Computed values

Crystal & Symmetry & Case & Theory & Remark & Result \\
\hline
MoSe$_{4}$Ta & Pm & 2D slab, 3-layer-thick film & r2SCAN+D3(BJ) & - & work function 5.65 eV \\
Al$_{2}$Co$_{2}$Ti (100) surface & I4mm & 11.2 Å thin film & r2SCAN+rVV10 & - & net moment 0.48 μB/atom \\
Ge$_{3}$Mg$_{4}$O$_{16}$Sn$_{3}$ & P3m1 & $\mathrm{H_{i}}^{0}$, 26-atom cell, chemical potentials of the pure elements & HSE06 & doubtful: it includes the strain energy of another functional's geometry & defect formation energy 1.33 eV \\
α-OSn & - & $\mathrm{Mo_{Sn}}$, site fraction 1/16 & HSE12 & - & net spin moment of the cell 4 μB \\
Cs$_{4}$La$_{4}$SSe$_{3}$Te$_{4}$ & R3m & - & HSE06 & - & energy of formation -1.86 eV/atom \\
Sr2PbO4-type Cd$_{2}$O$_{4}$Sn & - & - & HSE06 & - & theoretical widest gap near the Fermi level 2.054 eV; theoretical gap between filled and empty levels 2.054 eV \\
As$_{2}$O$_{6}$Ra (10$\bar{1}$1) surface & P$\bar{3}$1m & 10.4 Å thin film & PBEsol & doubtful: the cell isn't fully relaxed & theoretical smallest direct gap 2.940 eV \\
Ga$_{6}$HfZr & P4/mmm & - & r2SCAN+rVV10 & - & density of states within about 0.4 eV of the Fermi level 0.373 states/eV per atom \\
Cl$_{6}$Cs$_{2}$Se (110) surface & Fm$\bar{3}$m & 14.5 Å thin film & optB88-vdW & - & electron affinity 3.93 eV \\
CuTe$_{3}$TiTl & P$\bar{1}$ & $\mathrm{Te_{Ti}}^{0}$, 36 atoms per supercell & r²SCAN & - & mean outward shift of the defect site's first shell of neighbours 0.161 Å; largest shift of a host atom 0.312 Å \\
AuAsS4 & P-1 & neutral S vacancy (site 2 of 4), 36-atom cell, from the pure elements & r2SCAN+D3(BJ) & - & defect formation energy 1.22 eV \\
Pd$_{4}$RhZn$_{5}$ (101) surface & P4/mmm & 11.9 Å thin film & r²SCAN & - & surface energy 1.83 J/m2 \\
CrRh2Se4 & P-1 & - & PBEsol & - & density of states within about 0.4 eV of the Fermi level 0.554 states/eV per atom; largest spin moment on one atom 2.506 μB \\
CaFeRuSi$_{2}$ & I$\bar{4}$m2 & - & LDA & doubtful: the cells may be in different spin or electronic states, so their differences needn't come from the stated change & density of states within about 0.4 eV of the Fermi level 0.758 states/eV per atom \\
AuCoIr$_{2}$La$_{6}$ & R3 & - & mBEEF & - & density of states within about 0.4 eV of the Fermi level 0.794 states/eV per atom \\
BeTe$_{8}$Zn$_{7}$ & Amm2 & - & r²SCAN & - & lattice constant a 8.571 Å; lattice constant b 8.571 Å; lattice constant c 12.10 Å \\
AsNpS (100) surface & P4/nmm & 3.8 Å thin film & HSE06 & - & largest spin moment on one atom 3.483 μB \\
L12 Pt$_{3}$Sn & - & $\mathrm{Pd_{Sn}}$, site fraction 1/8 & LDA (VWN) & - & density of states within about 0.4 eV of the Fermi level 0.630 states/eV per atom \\
F$_{8}$MgY$_{2}$ (110) surface & C2/m & 11.0 Å thin film & r2SCAN+D3(BJ)+SOC & doubtful: it includes the strain energy of another functional's geometry & surface energy 1.26 J/m2 \\
EuFe4Sb12 & Im-3 & - & PBEsol & not the ground state & density of states within about 0.4 eV of the Fermi level 1.096 states/eV per atom; spin polarisation near the Fermi level 9.35 %; largest spin moment on one atom 6.762 μB \\
BaGeZn & - & (11$\bar{2}$0)-oriented film, thickness of about 9 Å, with substitution of the outermost Ba by Sr & r2SCAN-L & - & theoretical band gap 0.25 eV \\
Se$_{3}$TeZn$_{4}$ & I$\bar{4}$2m & - & Stillinger-Weber (force field) & - & shear modulus (Hill average) 32.97 GPa; Young's modulus (Hill average) 85.84 GPa; elastic constant C11 106.7 GPa; elastic constant C12 54.96 GPa; elastic constant C13 55.09 GPa; elastic constant C33 106.2 GPa \\
Ba6Pt2PdAu & R3 & neutral Pd interstitial, 30-atom cell, from the pure elements & HSE06 & doubtful: it includes the strain energy of another functional's geometry & defect formation energy -0.91 eV \\
AlC$_{2}$Nb$_{4}$P & P$\bar{6}$m2 & $\mathrm{C_{P}}^{0}$, 32-atom cell, chemical potentials of the pure elements & PBEsol & - & defect formation energy 2.17 eV \\
Pt4Pd3Sb & C2/m & Pb substituting for Sb, 1 in 4 & HSE06 & doubtful: the k-mesh, or the interpolation on it, may be too coarse & density of states within about 0.4 eV of the Fermi level 0.698 states/eV per atom \\
HfO$_{8}$Ti$_{3}$ & Cm & - & GW (G0W0 from r2SCAN) & - & theoretical widest gap near the Fermi level 4.079 eV; theoretical gap between filled and empty levels 4.079 eV \\
Ag$_{2}$S$_{3}$Si & P2$_{1}$/c & $\mathrm{Pt_{Ag}}$ (4-fold site), site fraction 1/8 & r²SCAN & - & lattice constant a 6.578 Å; lattice constant b 6.763 Å; lattice constant c 12.72 Å; mean distance from the doped site to its 4 nearest neighbours 2.423 Å; change in volume per atom -1.322 % \\
Se$_{2}$TaTe$_{2}$Zr & P$\bar{3}$m1 & - & rev-vdW-DF2 & - & density of states within about 0.4 eV of the Fermi level 0.406 states/eV per atom \\
S$_{8}$TiZr$_{3}$ & - & 2D slab & BEEF-vdW & - & ionization energy 6.67 eV \\
HfSiTa & - & (100)-oriented film, roughly 11 angstroms thick, using the ordered phase's crystallographic axes, outermost tantalum atoms replaced by molybdenum & r²SCAN & - & theoretical band gap 0.00 eV \\
Ba$_{2}$In$_{2}$O$_{5}$ & C2/c & $\mathrm{V_{Ba}}^{0}$ (site 2 of 2), 36-atom cell, chemical potentials of the pure elements & LDA & doubtful: it includes the strain energy of another functional's geometry & defect formation energy 9.16 eV \\
AgGa$_{3}$La$_{2}$Pt$_{4}$ & P$\bar{4}$m2 & - & mBEEF & - & density of states within about 0.4 eV of the Fermi level 0.493 states/eV per atom \\